DFT results

HSE06 run on InAlP2 (P-4m2), interstitial Cr finished: r_min(Cr–P), charge state q = +2 = 2.39 Å, r_min(Cr–P), charge state q = +1 = 2.45 Å, r_min(Cr–P), charge state q = 0 = 2.54 Å